Simulation summary

Within PBEsol on HSE06 geometries, interstitial Ni in alpha-Al2O3 [R-3c] (charge -1, spin 1/2, about C1 symmetry, nucleus: Al with 5 O at 1.83 to 2.07 Å and 1 Ni at 2.28 Å, 2.28 Å from the atom with the most spin) (remark: this charge is never the stable one; the isotropic part lacks core polarization) is found to have a ²⁷Al isotropic hyperfine coupling constant of 307 MHz and a b(²⁷Al) = (A∥ − A_iso)/2 of 7.45 MHz.

Boron replacing aluminum complexed with hafnium replacing aluminum in w-AlN (charge 0, spin 1/2, about C1 symmetry, nucleus: Al with 4 N at 1.88 to 1.95 Å, 2.87 Å from the atom with the most spin) was studied in HSE06 (remark: the isotropic part lacks core polarization), where its ²⁷Al isotropic hyperfine coupling constant equals 4.13 MHz and its b(²⁷Al) = (A∥ − A_iso)/2 equals 5.43 MHz.